Crystal	Space group	System	Theory	Remark	Result
Nb3Cl8	P-3m1	-	r²SCAN+rVV10	-	net spin moment 0.00 μB per atom
ZrGeTeSe3	Cmc2_1	-	r²SCAN + spin-orbit coupling	The undoped crystal's own electrons and holes change the coefficient by 10 μV/K or more up to 10¹⁸ per cm³ at 600 K and up to 10¹⁹ at 900 K, and the second set's often at heavier doping and lower temperature too. Those values hang on the gap, and on giving electrons and holes the same relaxation time. r2SCAN usually makes a gap too narrow. HSE06 gives these bands a gap of 0.86 eV	intrinsic σ/τ at 300 K 3.9e-05 ×10¹⁸ per Ω m s; intrinsic σ/τ at 600 K 0.023 ×10¹⁸ per Ω m s; intrinsic σ/τ at 900 K 0.24 ×10¹⁸ per Ω m s
InGeS3	P-31m	at 300 kelvin	r²SCAN+rVV10	-	median MFP of heat-carrying phonons 63 nm; median group velocity vg of the heat carriers 2.8 km s⁻¹; median τ of heat-carrying phonons 19 ps
metanatrolite (Na2Al2Si3O10)	C2	-	r2SCAN meta-GGA	-	refractive index n for polarisation along θ = 39° from z, φ = 180° from x 1.543; refractive index n for polarisation along θ = 51° from z, φ = 0° from x 1.545; nb 1.553
PbTiO4	I41md	-	r2SCAN meta-GGA	-	Kurtz–Perry effective second-harmonic generation coefficient dKP 1.87 pm/V; largest nonlinear optical coefficient d with fundamental and second harmonic polarised in the same direction 4.23 pm/V; Miller coefficient 0.010 pm/V
Cu3NbSe2S2	Cmm2	electrons	r²SCAN + spin-orbit coupling	-	Seebeck coefficient S at T = 900 K and doping concentration 1e+18 cm⁻³ -745 μV K⁻¹; Seebeck coefficient S at T = 900 K and doping concentration 1e+19 cm⁻³ -547 μV K⁻¹; Seebeck coefficient S at T = 900 K and doping concentration 1e+20 cm⁻³ -350 μV K⁻¹; Seebeck coefficient S at T = 900 K and doping concentration 1e+21 cm⁻³ -158 μV K⁻¹
beta-LiErO2	-	at 300 kelvin	r2SCAN meta-GGA	-	κL ∥ a (within one 100 nm grain) 3.8 W/mK; lattice thermal conductivity along the b axis within a single 100 nm grain 3.9 W/mK; phonon thermal conductivity in the c direction inside one 100 nm grain 3.5 W/mK
ordered AgInTe0.5S1.5	C2	hole transport	r²SCAN + spin-orbit coupling	The undoped crystal's own electrons and holes change the coefficient by 10 μV/K or more up to 10¹⁹ per cm³ at 900 K, and the second set's often at heavier doping and lower temperature too. Those values hang on the gap, and on giving electrons and holes the same relaxation time. r2SCAN usually makes a gap too narrow. HSE06 gives these bands a gap of 1.29 eV	Seebeck coefficient S at T = 900 K and doping concentration 1e+18 cm⁻³ 17 μV K⁻¹; Seebeck coefficient S at T = 900 K and doping concentration 1e+19 cm⁻³ 512 μV K⁻¹; Seebeck coefficient S at T = 900 K and doping concentration 1e+20 cm⁻³ 339 μV K⁻¹; Seebeck coefficient S at T = 900 K and doping concentration 1e+21 cm⁻³ 170 μV K⁻¹
elpasolite Rb2NaYF6	Fm-3m	-	r2SCAN meta-GGA	-	E_hull 3 meV/atom; E_coh per atom 4.78 eV/atom; crystal density 3.83 g/cm^3
half-Heusler VCoGe	-	at 600 kelvin	r2SCAN meta-GGA	-	50% thermal conductivity accumulation frequency 113 cm-1; 90% thermal conductivity accumulation frequency 246 cm-1
Rb2Si2S5	C2/c	at 300 kelvin	r²SCAN+rVV10	-	κL ∥ a (within one 100 nm grain) 0.47 W/mK; lattice thermal conductivity along the b axis within a single 100 nm grain 0.40 W/mK; phonon thermal conductivity in the c direction inside one 100 nm grain 0.40 W/mK
YScO2(O2)	Cm	-	r2SCAN meta-GGA	-	static k value 12.9
Ag2HgSiTe2Se2	C2	-	r²SCAN+rVV10 and r²SCAN	-	stiffness coefficient c46 2.5 GPa
BaPtAs2	Cmcm	-	r2SCAN meta-GGA	without LO-TO splitting	maximum zone-center phonon frequency (no LO-TO splitting) 195 cm-1
FeSi4P4	P1	at 300 kelvin	r2SCAN meta-GGA	-	50% thermal conductivity accumulation frequency 108 cm-1; 90% thermal conductivity accumulation frequency 204 cm-1
Ca3V2O3S4	P6_3	at 300 kelvin	r2SCAN meta-GGA	-	κL ∥ a (within one 100 nm grain) 1.0 W/mK; lattice thermal conductivity along the b axis within a single 100 nm grain 1.0 W/mK; phonon thermal conductivity in the c direction inside one 100 nm grain 1.8 W/mK